{"compound": "Hg2STe", "space_group": "P-4m2", "system": "+0.5% biaxial strain in the (001) plane", "method": "Stillinger-Weber (force field)", "E_strained − E_unstrained [meV/atom]": 0.224, "average in-plane normal stress (+ tensile, − compressive) [GPa]": 0.245}
{"compound": "ordered MoSe1.5Te0.5", "space_group": "P3m1, No. 156", "method": "rev-vdW-DF2", "volume per atom [Å³ per atom]": 21.6}
{"compound": "Ca1 Mn1 Si1", "space_group": "P4/nmm, No. 129", "method": "LDA", "remark": "doubtful: it includes the strain energy of another functional's geometry", "formation energy per atom [eV/atom]": -0.35}
{"compound": "Mo1 Re1 Se4", "space_group": "P-6m2, No. 187", "system": "pressurized to 1 GPa", "method": "optB88-vdW", "volume per atom [Å³ per atom]": 21.0}